## I4/mcm Nb5Si3(110) on Fm-3m BaTe(100), fit 2
r2SCAN+rVV10 results
remark: this method failed a lab check: work of separation
interface separation energy: 1.38 J/m^2

## LiBr (100) (Fm-3m)/Mg2Sn (110) (Fm-3m), coincidence cell 2
r2SCAN+rVV10 results
interface separation energy: 0.269 J/m^2
shortest interfacial contact distance: 2.69 Å
interfacial dipole: -0.663 eV

## Pt (100) (Fm-3m)/MgAu (110) (Pm-3m), coincidence cell 3
r2SCAN+rVV10 results
interface separation energy: 3.80 J/m^2
shortest interfacial contact distance: 2.61 Å
Φ(Pt) − Φ(MgAu): 1.68 eV

## P42/mnm RuO2(100) on Cmcm NiB(010), fit 2
r2SCAN+rVV10 results
interface separation energy: 1.54 J/m^2
shortest interfacial contact distance: 1.83 Å
Φ(RuO2) − Φ(NiB): 0.715 eV

## Pd5B2 (100) (C2/c)/SnO2 (101) (P4_2/mnm)
r2SCAN+rVV10 results
remark: this method failed a lab check: work of separation
interface separation energy: 3.08 J/m^2

## Sb (01-15) (R-3m)/BaSrTi2O6 (110) (I4mm) [perovskite (100)]
r2SCAN+rVV10 results
remark: this method failed a lab check: work of separation
interface separation energy: 0.375 J/m^2

## MnAl (201) (P4/mmm)/Bi2Te2Se (0001) (R-3m)
r2SCAN+rVV10 results
remark: this method failed a lab check: work of separation
interface separation energy: 1.11 J/m^2

## Pt3Si (11-1) (C2/m)/TiAlN2 (001) (P4/mmm) [rock salt (100)]
r2SCAN+rVV10 results
interface separation energy: 3.12 J/m^2
shortest interfacial contact distance: 2.11 Å
Φ(Pt3Si) − Φ(TiAlN2): 3.58 eV